Calculated properties

crystal, space group, case, theory, remark, result
NaGeP, P6₃mc, "neutral hydrogen in an interstitial position, 24-atom supercell, referenced to the pure elements", r²SCAN, -, formation enthalpy 0.9 eV
BaCo₆As₄, I4/mmm, "(101) face, thickness t = 11.2 Å", PBEsol, -, WF 4.4 eV
LuPtSn, P6̄2m, "(101̄0) face, thickness t = 12.8 Å", HISS, -, computed bandgap 0.0 eV
V₁₁Mo, Immm, "(001) face, thickness t = 19.0 Å", LDA, doubtful: it includes the strain energy of another functional's geometry, E_surf 2.9 J/m2
Mg3ZnSi4N8, P1, "O substituting for N (site 2 of 8), 6.25% O", HSE06+D3(BJ), -, computed largest eigenvalue gap in the neighborhood of the Fermi level 3.233 eV; computed electronic gap between occupied and empty levels 0.784 eV; cell spin magnetic moment 0.998 Bohr magnetons; largest on-site spin moment 0.225 Bohr magnetons
Sc₂HfNiCu₂Al₃, Amm2, "(010) face, thickness t = 6.0 Å", r2SCAN+rVV10, -, DOS near E_F (about ±0.2 eV) 0.920 states/eV per atom
RaAgSF, P4/nmm, "(100) face, thickness t = 8.6 Å", PBEsol, -, EA 2.5 eV
ScCu3Ga2, P63/mmc, "neutral H interstitial, 36-atom cell, from the pure elements", LDA, doubtful: it includes the strain energy of another functional's geometry, formation enthalpy -0.6 eV
Ti₃Co₂Au₃, P6̄2m, -, LDA, doubtful: it includes the strain energy of another functional's geometry, ΔH_f -0.5 eV per atom
Pt₃Cu, R3̄m, "(112̄0) face, thickness t = 4.1 Å", HSE06, doubtful: it includes the strain energy of another functional's geometry, E_surf 2.1 J/m2
Y₈GeAs₄S₃, R3̄m, "tin dopant on an arsenic site (site 2 of 2), 1 in every 8 substituted", HSE06, -, DOS near E_F (about ±0.4 eV) 0.180 states/eV per atom
RuGeSi, P4/nmm, "(100) face, thickness t = 10.2 Å", r²SCAN, -, E_surf 1.2 J/m2
BeAg₂SiS₄, I4̄, "tin dopant on a silicon site, 1 in every 5 substituted", r2SCAN+D3(BJ), -, computed largest eigenvalue gap in the neighborhood of the Fermi level 2.235 eV; computed electronic gap between occupied and empty levels 2.235 eV
NbCrTe5, P21/m, "(100) surface, 8.8 Å film", PBEsol, -, WF 4.9 eV
YCu6Ge2, P4/mmm, "neutral B interstitial, 36-atom cell, from the pure elements", rMS-RPBEl, doubtful: it includes the strain energy of another functional's geometry, formation enthalpy 1.6 eV
RhAu₄, I4/m, "(101) face, thickness t = 10.2 Å", optPBE-vdW, -, WF 5.5 eV